DFT results

Crystal, Case, Method, Result
MgFe₂O₃, "(001) slab, about 13 Å thick, with Co for the outermost Fe", DFT (PBEsol), net magnetization 1.13 μB per atom
YScInN₃, "(110) slab, about 10 Å thick, with La for the outermost Y", HSE06 hybrid DFT, calculated lowest direct band-gap energy E_dir 1.313 eV